Calculated properties

PET-OMAD-S (machine-learned potential) run on Sc4LaZn in Pmma finished: volume = 25 Å³ per atom
mTASK run on SiSeS in Pbcm, Pbcm-ordered, unlike-pair fraction 33% finished: theoretical band gap = 4.2 eV